- SnGe (space group F-43m), at 4 GPa: r2SCAN meta-GGA enthalpy relative to the I-4m2 phase -107.6 meV/atom